Simulation summary

| crystal | space group | case | method | cell volume per atom [Å³ per atom] |
|---|---|---|---|---|
| TiVRh | P2/c | at 20 GPa | PET-MAD-S 1.6 (machine-learned potential) | 13.0 |